DFT results

Within r2SCAN, Ni3IrN in Pm-3m is found to have a modulus of elasticity in shear of 107 GPa and an elastic modulus (E) of 283 GPa.

Within r2SCAN, V4Mn3Al in Im-3m is found to have a magnetic moment of 0.11 μB per atom.

Within r2SCAN, Sc2AlTe in Cmcm is found to have a formation enthalpy of -0.88 eV/atom.

V_O× in SrCu7O12 in Im-3 was studied in r2SCAN, where its net magnetic moment of the vacancy supercell relative to the pristine supercell equals 0.00 μB.

Within r2SCAN, TaNiBe (110) in P4/nmm is found to have a work function φ of 4.80 eV.

Within HSE06, LiTlBa2Mg4W2O8(PO4)4 in C2 is found to have a calculated band gap E_g of 4.05 eV.

Within r2SCAN, LiMgSn2Ta3WO16 in P1 is found to have a formation enthalpy of -2.60 eV/atom.

PaNiAs (10-11) in P-6m2 was studied in the study of a molecule's splitting in DFT (r²SCAN, on a path from the gas that only a learned potential relaxed) (remark: on the Ni side of (10−11)), where its activation barrier E_a for dissociative adsorption of H2(g) calculated with the r2SCAN functional equals 0 eV.